Simulation summary

Compound, Symmetry, Case, Method, Result, experimental value
MnIr2(110) slab, Cmcm, -, r²SCAN, surface energy σ 2.4 J m-2, -
HfGeTe, P4/nmm, -, GGA-PBEsol, crystal density 10.12 g/cm3; decomposition energy (negative if stable) -55 meV atom⁻¹; total density of states (TDOS) at EF 0.16 per eV per atom, "density 9.88 g/cm³ (tetragonal, X-ray density)"
Mg3Te2Se, Cmc21, (100) surface, r²SCAN+rVV10, surface energy σ 0.5 J m-2, -
HfTa2C2, Immm, Cu at an interstitial site, r²SCAN, binding energy of an extra copper atom to the host lattice -1.99 eV; volume change on inserting one Cu atom 10.7 Å³; total magnetic moment of the cell with one extra Cu atom relative to the pristine cell 0.00 μ_B, -
K6PtSb2(10-11) slab, R-3m, -, r²SCAN+rVV10, surface energy σ 0.3 J m-2, -
Cu2SBr, I-42d, -, r²SCAN, bulk modulus B0 62 GPa, -
Ba2SeO5, Pnma, -, HSE, enthalpy of formation -1.9 eV/atom, -
TiSnS3, Pnma, -, evGW0 from r²SCAN, Eg^dir (evGW₀) 1.14 eV, -
VCo2B4, Immm, "(110) surface, no spin", r²SCAN, work function Φ 5.0 eV, -
β-AgGaO2, -, -, HSE, calculated bandgap energy 1.8 eV, "band gap 2.18 eV (β, cristobalite structure)"
AgSi29N40, P1, -, HSEsol, calculated bandgap energy 0.9 eV, -
Li3TaO4, P2/c, -, r²SCAN, shear modulus 64 GPa; Young's modulus E 158 GPa, -
Cu2Au5Al, Pbam, -, r²SCAN, bulk modulus B0 152 GPa, -
Zr3PtC, Pnma, "(100) surface, slab: large", the study of adsorption in HSE06 (starting from r²SCAN+rVV10's structures), ΔE_ads(CO) at the HSE06 level -2.74 eV, -
YAgTe2, P-421m, (001) surface, r²SCAN+rVV10, surface energy σ 0.5 J m-2, -
Sr2CdAs2, Cmc2_1, neutral Cd vacancy, r²SCAN+rVV10, change in total supercell magnetisation on introducing a vacancy 0.00 μ_B, -